According to DFT-r2SCAN, Sc₂Al₃Si (space group Amm2, #38) has a net magnetic moment of 0.00 μB per atom.